Calculated properties

reaction Ni(CH2CHCH2)(Cp)* → Ni(CH2CCH2)(Cp)* + H* on Si-terminated NiSi2(111) precovered with 7.8 Cl per nm², in-plane cell area 1.15 nm²
functional: harmonic transition-state theory on optB88-vdW//rev-vdW-DF2
remark: the same calculation in rev-vdW-DF2 missed its lab check on clean surfaces' barriers; the surface itself rearranges; the layer rearranges into a higher form than its reference, and a lower one may exist; may be too fast, as any rise to the separated fragments isn't counted
log₁₀ of the forward rate constant k_f (s⁻¹) at 200 °C: -19.2
log₁₀ of the forward rate constant k_f (s⁻¹) at 300 °C: -13.8
log₁₀ of the forward rate constant k_f (s⁻¹) at 400 °C: -9.9
log10 of the reactive sticking coefficient at 300 °C, neglecting site blocking by the layer: -23.8

amorphous InGaZnO4 of low density (5.53 g/cm³), O atom (bonded to 2 In and 1 Zn; 3.21 Å from the defect) at an O vacancy with one H 2.2 Å away (charge -1; as H on metal; the missing O was bonded to 2 In and 1 Ga; the metals nearest to the vacant site are In at 1.4 Å, In at 1.9 Å, Ga at 2.9 Å, Zn at 3.0 Å and Ga at 3.1 Å)
functional: r²SCAN
remark: such values missed their lab check; a learned potential made the glass; it may ionize in a larger cell; metals trap two of the electrons, and in HSE06 such forms are almost never as stable as charge +1
¹⁷O quadrupolar coupling constant C_Q: 4.63 MHz
quadrupole asymmetry parameter η: 0.54

Nb_6 supported on CH3-passivated Si(111), every top-layer Si atom capped by a single CH3, best structure from the search, no reaction with the substrate
functional: PBEsol
remark: the same calculation in r2SCAN+rVV10 missed its lab check; may include a change of the surface itself; rests on an intact structure that is metastable against reacting with the surface; the program warned about an electronic state
per-atom atomisation energy of the adsorbed cluster into gas-phase atoms, leaving the clean slab: 4.82 eV

4H-carborundum, P_C-C_i pair, cubic-like C lattice site (k), N↑ − N↓ = 1 at charge +2 and 0 at charge +1 (moments in μB), local-minimum but not lowest-energy structure at charge +1
functional: HISS + one-dimensional multiphonon theory with HSE06 coupling
remark: the pair isn't bound at some charges; such values missed their lab check badly, and real capture can be far faster
direct multiphonon hole capture cross-section at 300 K, charge state +1: 1.3e-20 cm²

OsSi in Pm-3m, free-standing 0.44 nm diameter [111] nanowire, 6 atoms per repeat, as Os3Si3
functional: r²SCAN
remark: magnetic here, unlike the bulk, perhaps spuriously
maximum atomic magnetic moment: 1.02 μ_B
lowest site magnetic moment (largest moment taken as positive): -0.06 μ_B
summed site magnetic moments Σm_i per 6-atom cell: 2.86 μ_B

P-doped In2O3 (Ia-3, 6.25% of In sites substituted, 1.9×10²¹ cm⁻³), periodic neutral impurity centers of point group 2, first coordination shell of 6 O, pristine r2SCAN lattice vectors, non-SOC calculation
functional: r²SCAN
remark: not checked against measurements; the host is distorted throughout the cell
E_F − E_C (rigid-band approximation, undoped host at the same electron concentration): 2.309 eV
density of states at the Fermi energy for a rigid-band model of the pristine host with equal electron density: 3.8e+21 per eV per cm³

gaseous Ni(OAc)2, name: bis(acetato)nickel
functional: binary-encounter-Bethe (BEB) theory on G0W0 levels//ωB97X-D3(BJ)
remark: not checked against measurements; a ground state's spin is unsure
peak total electron-impact ionisation cross-section: 18.2 Å²
peak position of the electron-impact ionization cross section: 98 eV

amorphous HfO2 bearing 6.7 fluorine atoms per square nanometer, surface F atom (bonded to Hf, and to Al of the adsorbate; 2.2 Å below the adsorbate-free surface's top heavy atom) beside intact adsorbed AlCl3, areal coverage of 0.84 per square nanometer
functional: HSE06 ΔSCF on r2SCAN+rVV10 geometries
remark: its lab check passed, but had no case like this; one small patch, and a learned potential made the glass; the surface is metastable, as it has a lower form
binding energy E_b of the fluorine 1s level with respect to the vacuum level of the surface without adsorbates (calibrated to one measured line): 692.40 eV

gaseous Y(iPr)Cl2, name: dichloro(isopropyl)yttrium
functional: r2SCAN-D4//ωB97X-D3(BJ)
remark: not checked against measurements
IP_vert: 8.21 eV
AIE: 7.37 eV
vertical electron affinity (VEA): 0.94 eV
EA_adiab: 1.12 eV
vertical detachment energy (VDE) of the anion: 1.23 eV

wurtzite-type Al0.86Sc0.14N(0001) layer contacted on both sides by grounded WSi2(110) electrodes, 8 cation planes thick, ordered alloy with zigzag chains of the rarer cation, tetragonal WSi2 strained to fit the film, abrupt single-domain model
functional: r2SCAN+rVV10
remark: not checked against measurements
lower principal epitaxial strain of the electrode on the film (tensile positive): 6.6 %
algebraically larger principal strain of the electrode made commensurate with the film (compression negative): 7.7 %

bare (10-10)-oriented β-Si3N4 surface, surface Si atom (bonded to 3 N, and to S of the adsorbate; 0.2 Å above the adsorbate-free surface's top heavy atom) beside intact adsorbed H2S, areal coverage of 0.76 per square nanometer
functional: r2SCAN ΔSCF on r2SCAN+rVV10 geometries
remark: its lab check passed, but had no case like this
binding energy E_b of the silicon 2p3/2 level with respect to the vacuum level of the surface without adsorbates (calibrated to one measured line): 108.20 eV
binding energy offset of the silicon 2p3/2 photoemission peak from the substrate's own peak: 0.81 eV
initial-state term of ΔE_B(Si 2p3/2) relative to the substrate line: 0.77 eV
final-state term of ΔE_B(Si 2p3/2) relative to the substrate peak: 0.04 eV

amorphous SiO2 with 4.1 × 10¹⁴ F atoms/cm², etch step (*O)SiF3 + ClF3(g) → *OClF2 + SiF4(g) (ClF3 breaking the last Si-O back bond; once the site has reacted with 2 HF), Si center with bond distances of 1.56, 1.57 and 1.57 Å to F and 1.60 Å to O before reaction, 1.60 Å bond cleaved, 1.45 nm² simulation cell
functional: transition-state theory on rev-vdW-DF2//r2SCAN+rVV10
remark: r2SCAN+rVV10 missed its lab check on barriers; a lower path may exist; one patch of a glass that a learned potential made; one site of one small amorphous model; the surface is metastable, as it has a lower form
decadic logarithm of the barrier-crossing frequency per vacant site in s⁻¹ from the gas at 1 Torr and 25 °C: -14.8
decadic logarithm of the barrier-crossing frequency per vacant site in s⁻¹ from the gas at 1 Torr and 250 °C: -8.7
decadic logarithm of the barrier-crossing frequency per vacant site in s⁻¹ from the gas at 1 Torr and 600 °C: -5.2
log₁₀ of the surface reaction rate constant k (s⁻¹) from the adsorbed state at 25 °C: -10.6
log₁₀ of the surface reaction rate constant k (s⁻¹) from the adsorbed state at 250 °C: -1.6
log₁₀ of the surface reaction rate constant k (s⁻¹) from the adsorbed state at 600 °C: 3.2

gaseous WCl5(py)⁻, triplet, anion of: pentachloro(pyridine)tungsten
functional: ωB97X-D3(BJ)
largest ∠Cl–W–N: 180 °

aqueous cleavage of the Si-O bond of SiF-O at a corner of the cube Si8O12, whose other corners bear H (a cluster model of SiO2) by H3PO4, 3 additional explicit water molecules, 1 M etchant, associative mechanism
functional: ωB97M-V/C-PCM//B3LYP-D4
remark: this method missed its lab check
relative Gibbs energy of the intermediate adduct (25 °C, separated reactants taken as zero): 55.6 kJ/mol
free energy of the second transition state (Si–O bond breaking and 2 hydrogen transfers) with respect to the isolated reactants at 25 °C: 79.9 kJ/mol

AbbA BccB Ga2SSe homobilayer of GaSe-type layers, sequence S-Ga-Ga-Se / Se-Ga-Ga-S from the bottom up, site letters run upward through the stack, cations lowercase and anions uppercase
functional: LDA
remark: not checked against measurements
VBM relative to the vacuum level above: -5.947 eV
energy of the conduction band bottom with the top-side vacuum level set to zero: -4.171 eV

bare Cu(111), reaction ZnEt* → Zn* + Et* (further dissociation; following ZnEt2 → ZnEt* + Et*; the grafted Zn is bonded to three Cu of the surface), 0.88 nm² cell
functional: r2SCAN+rVV10
remark: other bonds change too
R(Zn-C) in the transition-state geometry, bond broken: 2.51 Å
lower bound on the size of the imaginary frequency along the reaction coordinate at the TS: 85 cm⁻¹

V2AlC in P63/mmc, Sb migration by the vacancy mechanism, on Al's site, paired with a vacancy of Al
functional: RPBE on r2SCAN geometries
remark: not checked against measurements
solute–vacancy binding energy (positive = attractive): 0.51 eV

Ge(111), with one F on each top Ge atom, etch step (*Ge)2GeF2 + Br2(g) → (*Ge)GeBrF2 + *GeBr (Br2 breaking the Ge-Ge back bond; once the site has reacted with 1 F2), 1.25 nm² cell
functional: HSE06-D3(BJ)//r2SCAN+rVV10
remark: not checked against measurements; a ligand bridges two atoms, which the equation doesn't show; an adsorbed atom starts beneath the surface; other bonds change too
ΔE_rxn (separated reactants → product): -0.79 eV

dissociation of adsorbed CH3CH(CH3)OH into adsorbed CH3C(CH3)OH and H on CH2CHCHCH2-precovered Ru(0001) (2.0 CH2CHCHCH2 per nm²), in-plane cell area 1.02 nm²
functional: harmonic transition-state theory on optB88-vdW//rev-vdW-DF2
remark: the same calculation in rev-vdW-DF2 missed its lab check on clean surfaces' barriers; any barrier to entering the layer is left out; may be too fast, as any rise to the separated fragments isn't counted
log10 of the reactive sticking coefficient at 300 °C, neglecting site blocking by the layer: -5.1

aluminium nitride, Mg_Al-v_Al pair, spin state with total moment 2 μB for defect charge -2 and 1 μB for defect charge -3
functional: HISS
remark: the pair isn't bound at some charges
mass-weighted structural difference ΔQ = (Σ m_i ΔR_i²)^½ between charge states -2 and -3: 1.26 amu^½ Å
largest single-atom relaxation between charge states -2 and -3: 0.14 Å

OH⁻ attack on a Ge(OH)-OGeOH cluster representing GeO with Ge–O bond rupture in aqueous medium, 3 additional explicit water molecules, 1 M etchant, associative mechanism
functional: r2SCAN-D4/SMD//B3LYP-D4
remark: this method missed its lab check
Gibbs energy of activation at 25 °C taken as the largest increase from the reactants or any preceding minimum: 69.9 kJ/mol
log10 of the reaction rate per bond in 1/s from the Eyring equation at 25 °C with 1 M etchant: 0.6

gaseous B(OH)3, name: trihydroxyborane
functional: binary-encounter-Bethe (BEB) theory on G0W0 levels//ωB97X-D3(BJ)
remark: not checked against measurements
electron collisional ionisation rate coefficient in a Maxwellian plasma with kT_e = 2 eV: 5.2e-17 m³/s
electron collisional ionisation rate coefficient in a Maxwellian plasma with kT_e = 3 eV: 6.5e-16 m³/s
electron collisional ionisation rate coefficient in a Maxwellian plasma with kT_e = 5 eV: 5.8e-15 m³/s
electron collisional ionisation rate coefficient in a Maxwellian plasma with kT_e = 10 eV: 3.9e-14 m³/s

loss of one O atom from adsorbed CH3O to the Al/Ru-terminated RuAl(110) surface, leaving CH3* and O*
functional: rev-vdW-DF2
C-O separation at the saddle point for the dissociating bond: 1.83 Å
ν‡ (magnitude of the imaginary frequency, fixed slab): 540 cm⁻¹
net adsorbate charge at the transition state from Bader analysis: -1.08 e
ΔE_ZPE‡ for the forward reaction: -0.11 eV

gas-phase dissociative ionization e⁻ + BMe3(NHMe2) → BMe2(NHMe2)⁺ + CH3 + 2 e⁻
functional: PBE0-D3(BJ)//ωB97X-D3(BJ)
remark: not checked against measurements
thermochemical threshold E_th(0 K): 8.24 eV

amorphous phase of In-Ga-Zn-O with 2:1:2 cation stoichiometry, Zn atom (bonded to 5 O at 1.95 to 2.46 Å), melt-quench model no. 7, without defects
functional: r2SCAN with semicore states
remark: such values missed their lab check; a learned potential made the glass
⁶⁷Zn quadrupolar coupling constant C_Q: 23.9 MHz

monoclinic ZrO2 in P21/c, Mg on Zr's site next to N on O's site, charge 0, spin 1/2, on the O site with 3 Zr at a mean 2.09 Å, about C1 symmetry, nucleus: Zr with 7 O at 2.06 to 2.28 Å, 3.02 Å from the atom with the most spin
functional: PBEsol on HSE06 geometries
remark: the isotropic part is numerically unsure by about 3 MHz; the isotropic part lacks core polarization
a_iso(⁹¹Zr): -15.1 MHz

a-In-Zn-O (cation ratio In:Zn = 1:5), O atom (bonded to 4 Zn; 2.97 Å from the defect) at an O vacancy (charge 0; the missing O was bonded to 4 Zn; nearest metals Zn at 1.7 Å, Zn at 1.7 Å, Zn at 1.8 Å, Zn at 2.4 Å and Zn at 3.2 Å)
functional: r²SCAN
remark: not checked against measurements; a learned potential made the glass; with the core hole its sign may differ
initial-state O 1s core-level binding energy shift relative to the O average in the defect-free film: 0.23 eV
initial-state oxygen 1s core-electron binding energy minus that of the same atom without the defect: 0.07 eV

amorphous HfAl2O5, reaction Hf-O + H2 → Hf-H + H-O of one molecule with one Hf-O bond, at one 1.93 Å bond picked for a low transition state, with the attacked Hf bonded to 7 O, and the leaving O to 2 Hf at an angle of 150° to the bond
functional: r2SCAN on r2SCAN+rVV10 geometries
remark: the same calculation in r2SCAN+rVV10 missed its lab check on reaction energies; a learned potential made the glass; the search is unsure in glasses with a metal; the attacked bond doesn't fully break
overall reaction energy from the free gas molecule and guest-free glass to the product (negative if downhill): 1.29 eV

gallium(III) nitride, Ir_i, charge +2, spin 1/2, about Cs symmetry, nucleus: Ga with 4 N at 1.90 to 1.92 Å, 3.49 Å from the atom with the most spin
functional: PBEsol on HSE06 geometries
remark: this charge is never the stable one; the isotropic part lacks core polarization
isotropic hf interaction constant a of ⁶⁹Ga: 12.2 MHz
Ga-69 dipolar hyperfine constant A_dip (A∥ = A_iso + 2A_dip): 5.60 MHz

fluorinated bixbyite In2O3(111) surface (3.4 bridging F/nm²), surface In atom (bonded to 5 O, and to Cl of the adsorbate; 1.3 Å below the adsorbate-free surface's top heavy atom) beside reacted SiMe3Cl (split into C3H9FSi (with F from the slab, with no bond to the surface) and Cl (on In)), areal coverage of 0.56 per square nanometer
functional: PBEsol ΔSCF on r2SCAN+rVV10 geometries
remark: its lab check passed, but had no case like this; its calibration, in a metal, may not carry over; other products may be lower
binding energy E_b of the indium 3d5/2 level with respect to the vacuum level of the surface without adsorbates (calibrated to one measured line): 449.97 eV

reaction Cu(Me-amd)* + H* → Cu* + HMe-amd* on θ-CuAl2(101), HMe-amd: N,N'-dimethylacetamidine, Me-amd: N,N'-dimethylacetamidinate
functional: non-spin-polarized r2SCAN+rVV10//rev-vdW-DF2 in VASP
remark: the same calculation in rev-vdW-DF2 missed its lab check; these minima needn't be the lowest
forward energy barrier measured from the nearest reactant-side minimum along the reaction path: 1.134 eV
E_a,rev from the local minimum directly following the TS: 0.750 eV

HfSiO4 in I41/amd, F on O's site next to La on Hf's site, charge 0, atom: F with 1 Si at 1.65 Å, 1 La at 2.40 Å and 1 Hf at 2.43 Å, part of the defect
functional: r2SCAN ΔSCF
remark: such values missed their lab check, which had only other elements
ΔE_B(F 1s) relative to F_O (q = +1): -0.38 eV
initial-state contribution to the F 1s core-level shift relative to substitutional F on the O site in charge state +1: -0.46 eV
core-hole screening contribution to the F 1s binding-energy shift with respect to substitutional F_O with charge +1: 0.08 eV